Simulation summary

Formula & System & Functional & Remark & Base-10 logarithm of the Arrhenius A factor for reaction from the adsorbed precursor state in s⁻¹ at 400 °C & log10 of the forward rate constant from the adsorbed state (s⁻¹) at 400 °C \\
\hline
W(110) with a (2×1) overlayer of 0.5 ML O in threefold hollow sites & reaction MoCl5 → MoCl4* + Cl* at a full inhibitor layer of (dimethylamino)trimethylsilane (bound by SiMe3(NMe2) → SiC3H9* + C2H6N*; 1.2 per nm²), less one molecule per cell,, lateral cell area 1.70 nm², under 10 Pa of gas & transition-state theory on r²SCAN+rVV10 & not checked against measurements; from a constrained structure, not a true saddle; with estimated vibrations & 13.2 & 9.2 \\